First-principles data

tetragonal Ca2AuGa (110) (P4/mmm) (5.0-Å-thick slab) was studied in LDA (remark: doubtful), where its density of states within about 0.2 eV of the Fermi level equals 0.443 states/eV per atom.
Within r²SCAN+D3(BJ)-ATM, an isolated sheet of monoclinic Sn2O3 (C2/m) (number of layers: 1) is found to have an electron affinity of 3.20 eV.
Within HSE12, monoclinic PbSnSSe (Cm) (remark: doubtful) is found to have a calculated widest gap near the Fermi level of 0.676 eV and a calculated gap between filled and empty levels of 0.676 eV.
A sheet of Bi2PoSe2 (R3m) (1 layer) was studied in HISS, where its calculated smallest direct gap equals 1.521 eV and its hole mass (harmonic mean over directions) equals 0.403 m_e.
tetragonal ScHf4Rh5 (P4/mmm) was studied in LDA (remark: doubtful: it includes the strain energy of another functional's geometry), where its formation energy equals -0.90 eV/atom.
A neutral vacant indium site (Va_In) (site 5 of 6) in monoclinic In6AlP4As3 (Cm) (simulation box of 42 atoms) was studied in MS0 (remark: doubtful: the moment doesn't fit the electron count, so bands are partly filled on this k-mesh), where its net spin moment of the cell equals 2.1 μB and its largest spin moment on one atom equals 0.319 μB.
rhombohedral Hf2Ti2C3N (11-20) (R-3m) (4.7-Å-thick slab) was studied in HSE06, where its calculated band gap equals 0.00 eV.
tetragonal MgIn2Po4 (101) (I-42m) (5.7-Å-thick slab) was studied in HISS, where its ionization potential equals 5.82 eV.